Calculated properties

According to optPBE-vdW, Ga4Al4Sb5As3 (space group No. 156) (-0.75% (11-20) biaxial strain) has an E_strain of 1.067 meV/atom and a direction-averaged in-plane stress σ_ip (positive for tension) of -0.804 GPa. At the PBEsol+D3(BJ)-ATM+SOC level, Sb2InSn (space group No. 123) (-2% (001) biaxial strain) (remark: doubtful) shows an E_strain of 13.12 meV/atom.